Computed values

amorphous SiO2 surface model (OH coverage = 4.1 nm⁻²), band of the C-C stretch of CH2 bonded to C and Si (mixed with the C-C stretch of CH3 bonded to C; rock of CH3 bonded to C; one mode per cell) at the reacting site before the step O-H* + O-Si(nPr)Cl2* → (O)2Si(nPr)Cl* + HCl (earlier: Si(nPr)Cl3 binds at O-H and loses Cl as HCl), cell covering 1.5 square nanometres | rev-vdW-DF2 (remark: one small patch, and a learned potential made the glass) | mean bond distance of the stretching bonds 1.540 angstrom